As measured, ZnI2 (I41/acd) has a band gap of 4.75 eV.
Task: estimate the LDA result for ZnI2 [P42/nmc].
Answer: calculated energy gap 2.22 eV

Task: estimate the PET-OMat-S (machine-learned potential) result for ScWC2 [P63/mmc].
Answer: ΔEf -0.47 eV atom⁻¹